DFT results

Calculations on ScNiB₃(010) (Cmcm, #63) with r2SCAN (remark: on (010), S next to B and Ni, H to B) yield a r2SCAN energy of H₂S fragments coadsorbed on neighboring sites of -2.08 eV.